Simulation summary

[r2SCAN+D4] Zr2Se3S3 in Pm: incompressibility = 36 GPa
[PBEsol] Cr3RhN in Pm-3m: incompressibility = 256 GPa
[r2SCAN+U+rVV10] Mn3In2Cl8 in R-3m, No. 166: incompressibility = 19 GPa
[r2SCAN+rVV10] Ni2Se in Cmcm, No. 63: incompressibility = 51 GPa